Simulation summary

* GaAlAs2 (P2/m), neutral As-on-Ga antisite, 32-atom cell, from the pure elements: TPSS (remark: doubtful: it includes the strain energy of another functional's geometry) E_f 1.6 eV
* Ga5AlN6 (Cm, #8), neutral V_{N} center (site 1 of 6), 36-atom simulation cell, with respect to the elemental phases: MACE-MPA-0 (machine-learned potential) E_f 4.6 eV